Calculated properties

crystal; symmetry; system; functional; surface energy σ [J/m²]
cesium mercury oxide Cs₂HgO₂; I4/mmm; (001) facet, top layer Cs, then O; r²SCAN+rVV10; 0.30
ScRhAu₂ intermetallic; P4/mmm; (001) facet, top layer half a layer of Au, then ScRh; DFT-r2SCAN; 1.68
MnCo₅Al₄ intermetallic; P4/mmm; (110) facet, top layer MnCo₅Al₄, then MnCo₅Al₄; DFT-r2SCAN; 2.30
rhodium tin boride Rh₆Sn₅B₂; P-62m; (10-10) facet, top layer Sn, then Sn and 2 Rh; DFT-r2SCAN; 1.22
BaNb₂O₁₁P₂; R-3c; (0001) facet, top layer half a layer of Ba, then O; DFT-r2SCAN; 0.62
manganese iron germanide MnFeGe; Pmmn; (100) facet, top layer half a layer of MnFeGe, then MnFeGe; DFT-r2SCAN; 1.50
TlSbTe₂ (thallium antimony telluride); R-3m; (10-11) facet, top layer half a layer of Sb, then Te; r²SCAN+rVV10; 0.36
Ca₃(BO₃)₂ (calcium orthoborate); R-3c; (10-11) facet, top layer O, then CaBO; DFT-r2SCAN; 1.31
Th₃Tl₅ intermetallic; Cmcm; (111) facet, top layer Th, then Th and 3 Tl; DFT-r2SCAN; 0.92
ZnBeSe2; P-4m2; (001) surface, ending in half a plane of Zn over Se; DFT-r2SCAN; 0.80
VRh; P4/mmm; (100) surface, ending in half a plane of Rh over V; DFT-r2SCAN; 2.70
calcium zinc silicide Ca₂ZnSi₃; Fmmm; (111) facet, top layer 2 Si, then 2 Ca; DFT-r2SCAN; 0.77
YRhGa intermetallic; Pnma; (101) facet, top layer YRh, then Y; DFT-r2SCAN; 1.32
CaNi₅ intermetallic; P6/mmm; (10-11) facet, top layer half a layer of Ni, then Ni and CaNi₂; DFT-r2SCAN; 1.98
yttrium manganese oxide Y₂Mn₂O₇; Fd-3m; (211) facet, top layer half a layer of YMn, then 2 O; r²SCAN+U; 1.97
InSb₃S₆; P2₁/m; (001) facet, top layer S, then Sb and S; r²SCAN+rVV10; 0.17
SnO (tin monoxide); Cmce; (001) facet, top layer Sn, then O; r²SCAN+rVV10; 0.21
SrP₂O₆ (strontium metaphosphate); P2₁/c; (001) facet, top layer Sr, then O; DFT-r2SCAN; 0.92
MgV₄O₁₀·4H₂O; P-1; (010) facet, top layer O, then O and H; r²SCAN+U; 0.35
BiPO4; P21/m; (101) surface, ending in O over O and BiP; DFT-r2SCAN; 0.53
Cs2CrH4F10; P21/c; (10-1) surface, ending in H over F, F and F; r²SCAN+U; 0.18
magnesium cobalt germanide MgCoGe; P4/nmm; (100) facet, top layer MgCoGe, then MgCoGe; DFT-r2SCAN; 1.39
NaInI4; P21/c; (010) surface, ending in 2 I (out of 3 I) over I, In, I (out of 3 I) and 2 Na; r²SCAN+rVV10; 0.13
LaRh3; R-3m; (10-11) surface, ending in half a plane of La over Rh; DFT-r2SCAN; 1.65